Computed values

crystal & symmetry & case & functional & remark & result \\
\hline
alpha-Al$_{2}$O$_{3}$ & - & ($\mathrm{Ca_{Al}}$–$\mathrm{Ga_{Al}}$) defect complex, charge 0, spin 1/2, about C1 symmetry, nucleus: Al with 6 O at 1.81 to 2.03 Å, 2.0 Å from the atom with the most spin & PBEsol on HSE06 geometries & - & ²⁷Al quadrupolar coupling constant 4.89 MHz; spin-up minus spin-down electron count in the atom's Voronoi cell -0.005 electrons \\
tetragonal MoSi$_{2}$ & I4/mmm, #139 & freestanding 1.17 nm (001) film, 9-atomic-layer slab, Si-terminated on both sides, unrelaxed spacing of 1.29 Å to the subsurface Mo layer, ordered N adlayer of 9.7 atoms/nm² on the top surface & DFT (r2SCAN) & this method missed its lab check on elements' work functions & WF (avg. of top and bottom faces) 4.60 eV \\
NH2NH adsorbed on Ru(0001) precovered with 1.3 dmpd per nm² & - & 1.59 nm² cell, dmpd: 2,4-dimethylpentadienyl & RPBE//rev-vdW-DF2 & the same calculation in rev-vdW-DF2 missed its lab check on clean surfaces; the clean surface's cell may differ in width & change in adsorption energy relative to the clean surface (positive = weaker binding) 0.32 eV \\
amorphous In-Zn oxide (In:Zn = 1:3) & - & O atom (bonded to 3 In and 1 Zn; 3.50 Å from the defect) at an O vacancy with one H 2.4 Å away (charge -1; as H on metal; the missing O was bonded to 1 In and 3 Zn; the metals nearest to the vacant site are In at 1.7 Å, Zn at 1.8 Å, Zn at 2.0 Å, Zn at 2.3 Å and In at 3.3 Å) & LAK on r2SCAN geometries & such values missed their lab check; a learned potential made the glass; it may ionize in a larger cell; metals trap two of the electrons, and in HSE06 such forms are almost never as stable as charge +1 & ¹⁷O quadrupole coupling constant (C_Q) 3.74 MHz \\
aqueous Ti(OH)$_{3}$-OTi(OH)$_{3}$ + HF reaction (Ti–O cleavage, TiO$_{2}$ cluster model) & - & 1 more explicit water molecule(s), etchant 1 M, mechanism in which the metal first takes up the new group & ωB97M-V/C-PCM//B3LYP-D4 & this method missed its lab check; in ωB97M-V/SMD it lies below a neighboring minimum, so is no barrier from that side; includes the metal's uptake of water; the metal may hold too few waters; forms with a further bridge, which can be much lower, were left out & free energy of TS1 (Ti–F formation with H transfer) relative to the isolated reactants at 25 °C 6.6 kJ/mol \\
amorphous In-Ga-Zn oxide (In:Ga:Zn = 1:4:1) & - & Ga atom (bonded to 4 O; 2.90 Å from the defect) at an O vacancy holding one H (charge -1; as H on metal; the missing O was bonded to 2 Ga and 1 Zn; nearest metals Zn at 1.6 Å, Ga at 1.7 Å, Ga at 1.9 Å, Ga at 3.2 Å and Ga at 3.2 Å) & DFT (r2SCAN) & such values missed their lab check; a learned potential made the glass; metals trap two of the electrons, and in HSE06 such forms are almost never as stable as charge +1 & C_Q(⁷¹Ga) -22.6 MHz; EFG asymmetry parameter η 0.56 \\
H$_{2}$O* on Mo(110) at an EtCp precoverage of 2.3 nm⁻² & - & surface cell area 1.75 nm² & r2SCAN+rVV10//rev-vdW-DF2 & the same calculation in rev-vdW-DF2 missed its lab check on clean surfaces; the clean surface's cell may differ in width & change in adsorption energy relative to the clean surface (positive = weaker binding) 0.32 eV \\
gas-phase dissociation NbPhF4 → NbPhF3 + F & - & - & B2GP-PLYP-D3(BJ)//ωB97X-D3(BJ) & not checked against measurements & bond cleavage energy at 0 K 5.42 eV \\
MgO & Fm-3m & Mn on Mg's site, charge +1, spin 2, about D4h symmetry, nucleus: Mn with 6 O at 1.98 to 2.17 Å, part of the defect and with the most spin & r2SCAN on HSE06 geometries & transition-metal guests' couplings missed their lab check; the orbital term is left out, and may be large & isotropic hyperfine constant a of ⁵⁵Mn -103 MHz; ⁵⁵Mn anisotropic hyperfine coupling b (A∥ = a + 2b) 30.3 MHz \\
α-cristobalite SiO$_{2}$(101) surface with 4.9 NH$_{2}$/nm² & - & band of the Hf-N stretch of N bonded to two C and Hf (mixed with the rock of NH2 bonded to Hf and Si; the lower in wavenumber of 2 such; one mode per cell) at the reacting site after the step N-H* + Hf(NEtMe)4 → N-Hf(NEtMe)3* + HNEtMe, cell area 1.6 nm² & DFT (PBEsol) & one of several forms of this termination; the product may have lower forms & d$_{avg}$ of the bonds involved in the stretching mode 2.063 Å \\
Ti5Si3 & P63/mcm & Be migration by the interstitial mechanism & DFT (r2SCAN) & - & Be magnetic moment in the lowest-energy configuration 0.01 μB; defect relaxation volume in the ground state 7.2 Å^3; nearest beryllium-titanium separation in the lowest-energy state 2.35 Å \\
GaSb & F-43m & in tension along [110], other stresses relaxed & DFT (r2SCAN) & - & true stress at 15% tensile strain 8.45 GPa; true stress at 17.5% tensile strain 9.05 GPa; true stress at 20% tensile strain 9.38 GPa; true stress at 20.6% tensile strain 9.37 GPa; true stress at 21.2% tensile strain 9.38 GPa; true stress at 22.5% tensile strain 9.41 GPa \\
Ge-Si bond-breaking step in wet etching of SiGe (modeled by the GeH$_{2}$(SiH$_{3}$)-SiH$_{3}$ cluster) by liquid water & - & model with 4 extra explicit waters, reacting directly in pure water without forming an adduct & PBE0-D3(BJ)/SMD//B3LYP-D4 & this method missed its lab check; a structure keeps a stray imaginary mode & Gibbs energy of the first transition state relative to the separated reactants (2 Ge-O bonds form and Ge-Si breaks, 25 °C) 198.0 kJ/mol \\
non-crystalline In-Zn oxide of metal composition In:Zn = 1:1 & - & In atom (bonded to 6 O; 3.81 Å from the defect) at an O vacancy with one H 4.2 Å away (charge +1; as H on metal; the missing O was bonded to 3 In and 1 Zn; the metals nearest to the vacant site are In at 2.0 Å, In at 2.3 Å, In at 2.5 Å, Zn at 2.6 Å and Zn at 2.6 Å) & LAK on r2SCAN geometries & such values missed their lab check, which had only other elements; a learned potential made the glass & QCC C_Q for In-115 -94 MHz \\
bilayer of GaSe-type GaInS2 (S-In-Ga-S from the bottom) on GaSe in AbbA BccB stacking & - & stacking written from the bottom layer up, anion sites capitalized, lattice mismatch fully accommodated by strain & rev-vdW-DF2 with spin-orbit coupling & not checked against measurements & E$_{VBM}$ − E$_{vac}$ (top-side vacuum, k at 0.18 of Γ→K) -5.643 eV; layer-projected weight of the valence band maximum (VBM) on layer 1 from the bottom 80 %; layer-projected weight of the valence band maximum (VBM) on layer 2 from the bottom 20 %; energy of the conduction band bottom at the zone centre with the top-side vacuum level set to zero -4.614 eV; CBM weight on layer 1 from the bottom 13 %; CBM weight on layer 2 from the bottom 87 % \\
gas-phase insertion MoCp2Cl2 + SiCl2 → Mo(SiCl3)Cp2Cl & - & - & PBE0-D3(BJ)//ωB97X-D3(BJ) & the same calculation in ωB97M-V missed its lab check on transition metals' reaction enthalpies & heat of reaction ΔH at 298 K -266.9 kJ/mol \\
lone In ad-atom directly on AlN(10$\bar{1}$0), with no layer in between & - & - & HSE06//r2SCAN+rVV10 & the same calculation in r2SCAN+rVV10 missed its lab check on barriers & E$_{d}$ (hopping, easiest direction) 0.154 eV; hopping diffusion barrier along the second easiest direction 0.896 eV \\
protolytic ligand substitution of TaBr$_{5}$(g) with HN(CH$_{3}$)$_{2}$(g) that produces Ta(N(CH$_{3}$)$_{2}$)Br$_{4}$(g) and releases HBr(g) & - & - & r2SCAN-D4//ωB97X-D3(BJ) & the same calculation in ωB97M-V missed its lab check on transition metals' reaction enthalpies & heat of reaction ΔH at 298 K 2.8 kJ/mol \\
bare anatase TiO2(101) & - & surface Ti atom (bonded to 5 O, and to N of the adsorbate; 0.3 Å below the adsorbate-free surface's top heavy atom) beside the adsorbed product of the step Ta(NMe2)5 → Ta(NMe2)4* + NMe2*, coverage 0.86 per nm² & HSE06 ΔSCF on r2SCAN+rVV10 geometries & its lab check passed, but had no case like this; the product may have lower forms; less sure, as electrons probably drifted into a level that the hole pulls down; less sure for a transition metal in a compound & Ti 2p3/2 chemical shift referenced to the substrate's own Ti 2p3/2 line -0.85 eV \\
alpha-SnO & - & $\mathrm{Ga_{Sn}}$ defect & DD-RSH-CAM & an unsure finite-size correction; may be too deep; a charge may not be stable; the host's gap may be too wide; a less sure level; this method missed its lab check & (+1/0) thermodynamic transition level above the valence band edge 0.09 eV \\
4H-SiC & - & ($\mathrm{Al_{Si}}$–$\mathrm{C_{i}}$) defect complex, 4H polytype, charge +3, Cs symmetry, local vibrational mode: the 3rd highest of 7 found about its light atoms & RPBE at r2SCAN's lattice & further local modes may be missing; may lie within the host's longitudinal optical band & harmonic frequency ω 972 1/cm \\
NH$_{2}$* dissociation to NH* + H* at the (100) surface of iridium & - & - & harmonic transition-state theory on RPBE//rev-vdW-DF2 & - & log10 of the forward rate constant in s⁻¹ at 200 °C 1.5; log10 of the forward rate constant in s⁻¹ at 300 °C 3.6; log10 of the forward rate constant in s⁻¹ at 400 °C 5.1; log10 of the reverse reaction rate per site in s⁻¹ at unit coverages and 300 °C 4.5 \\
SiO$_{2}$ on the polar planes of SiC (4H polytype, model 3) & - & C atom (bonded to 1 P at 1.83 Å and 3 Si at 1.94 to 2.02 Å; bonded to the added P; 1.2 Å into the 4H-SiC from the interface at the Si face (0001) of 4H-SiC) at a Si dangling bond (backed by three C) with P in place of the Si (charge +1; spin moment 1 μB; 0.8 Å into the 4H-SiC from the interface at the Si face (0001) of 4H-SiC) in a stack & HSE06 ΔSCF & atoms' shifts narrowly missed their lab check; one small model of the interface; the mean of any spin-split line & C 1s CLS vs. the mean BE inside defect-free 4H-SiC 1.77 eV \\
adsorbed F atom on the Al-terminated Al$_{3}$Ta(110) surface precovered with 2.9 I atoms/nm² & - & surface cell area 1.4 nm² & r2SCAN+rVV10//rev-vdW-DF2 & the same calculation in rev-vdW-DF2 missed its lab check on clean surfaces & adsorption energy, with more negative values meaning stronger binding -5.24 eV; change in adsorption energy relative to the clean surface (positive = weaker binding) 0.18 eV \\